First-principles data

crystal; symmetry; case; method; remark; result
isolated neutral Sr–Pd atom pair; -; lowest state found, a positive value means Pd is the positive end of the dipole; scalar-relativistic r2SCAN; -; "dipole moment at a separation of 1.3 Å -4.91 D; dipole moment at a separation of 1.4 Å -4.88 D; dipole moment at a separation of 1.5 Å -4.72 D; dipole moment at a separation of 1.6 Å -4.54 D; dipole moment at a separation of 1.8 Å -4.34 D; dipole moment at a separation of 2 Å -4.33 D"
diamond-cubic Ge; Fd-3m; substitutional niobium impurity (Nb_Ge); hybrid DFT (HSE06); "a further charge may be stable; this method missed its lab check"; most positive stable charge 1 e
amorphous In-Zn oxide (In:Zn = 1:2); -; O atom (bonded to 2 In and 2 Zn at 2.02 to 2.16 Å), defect-free, quenched sample 1; DFT (r2SCAN); "such values missed their lab check; a learned potential made the glass"; "nuclear quadrupole coupling constant C_Q of ¹⁷O 1.74 MHz; quadrupolar asymmetry parameter ηQ 0.61"
amorphous mixed oxide of indium, gallium and zinc in the atomic proportions 4:1:1; -; "In atom (with a share of the trapped electrons; neighbours O at 2.14, 2.15, 2.20 and 2.22 Å; nearest metal In at 3.02 Å; 1.61 Å from the defect) at an O vacancy (charge 0; the missing O was bonded to 4 In; nearest metals In at 1.6 Å, In at 2.0 Å, In at 2.2 Å, In at 2.6 Å and Ga at 3.7 Å)"; DFT (r2SCAN); "a learned potential made the glass; it may ionize in a larger cell"; change in s-orbital occupation in the atomic sphere relative to the same atom in the defect-free structure 0.11
alpha-Al2O3; R-3c; Ga on Al's site, net spin 1 μB at charge +1 and 0 μB at charge 0; HISS; such values missed their lab check; "vertical emission energy for radiative capture of an electron by the defect in charge state +1 7.03 eV; vertical hole photoionization energy of the defect in charge state +1 2.42 eV"
the reaction CH3C(O)O* + O* → CH2C(O)O* + OH* on Mo(321); -; -; harmonic transition-state theory on RPBE//rev-vdW-DF2; -; "log10 of the forward rate constant in s⁻¹ at 200 °C, per site at unit coverages -6.1; log10 of the forward rate constant in s⁻¹ at 300 °C, per site at unit coverages -3.1; log10 of the forward rate constant in s⁻¹ at 400 °C, per site at unit coverages -0.9; lg(k_rev/s⁻¹) at 300 °C, site-normalised, unit coverages 6.1"
4H-SiC; P63mc; magnesium replacing silicon (Mg_Si), 4H polytype, charge -1, spin 1/2, on the quasi-cubic site of Si, about Cs symmetry, nucleus: C with 4 Si at 1.87 to 1.90 Å, 5.92 Å from the atom with the most spin, mean of 2 alike; DD-PBE0 on HSE06 geometries; -; "¹³C Fermi contact term a 1.96 MHz; axial component b of the carbon-13 hyperfine tensor (A∥ = a + 2b) 2.97 MHz; integrated spin magnetization in the atom's Voronoi volume 0.025 electrons"
subsurface C_i below the stepped Ir(211) surface; -; C areal density 1.4 nm⁻², energetically preferred site between 2.15 and 4.3 Å deep; rev-vdW-DF2; -; "largest shift in a host atom's position 0.16 Å; energy cost of distorting the host lattice 0.83 eV"